{"formula": "PbRb6Cl8", "sg": "R-3", "xc": "r²SCAN+rVV10", "electron DOS effective mass [m_e]": 6.3, "300 K effective density of conduction-band states N_C [cm^-3]": 3.9e+20, "ΔE to next CB [eV]": 0.08, "hole effective mass [m_e]": 20, "density of states effective mass of holes [m_e]": 10, "valence-band effective DOS at 300 K [cm^-3]": 8.3e+20}
{"formula": "RbInS2O8", "sg": "C2/m", "xc": "r2SCAN", "atomic volume [Å³/atom]": 15}